DFT results

SrCa4O5 [I4/m] by HSE06 hybrid DFT -> magnetic moment 0.00 μB per atom
La2ScCrO6 [C2/c] by HSE06 hybrid DFT -> calculated least direct gap 4.60 eV
MgBe2BP2O8(PO4) [C2] by HSE06 hybrid DFT -> calculated least direct gap 8.01 eV, density 2.73 g/cm³, energy above competing phases 9 meV/atom
LaMnO3 [C2/c] by r2SCAN+U+rVV10 -> magnetic moment 0.80 μB per atom
MgMnN2 [Pnma] by r2SCAN meta-GGA -> magnetic moment 0.00 μB per atom
CsTl4F5 [I-4] by r2SCAN meta-GGA -> volume 23.2 Å³ per atom
LiZn2GaO4 [Cmcm] by r2SCAN meta-GGA -> magnetic moment 0.00 μB per atom
Ag2TiBr6 [R3] by r2SCAN+rVV10 -> magnetic moment 0.00 μB per atom
MgAlCrO4 [P4122] by r2SCAN+U -> formation energy -2.95 eV per atom
Gd3CdC [Pm-3m] by r2SCAN meta-GGA -> density 8.00 g/cm³, energy above competing phases 4 meV/atom, cohesive energy 4.49 eV/atom, states at Fermi level 0.44 per eV per atom
Cs2Ta4O11 [P3m1] by DFT (PBEsol) -> formation energy -2.73 eV per atom
MgZrF6 [Pn-3] by HSE06 hybrid DFT -> calculated band gap 9.20 eV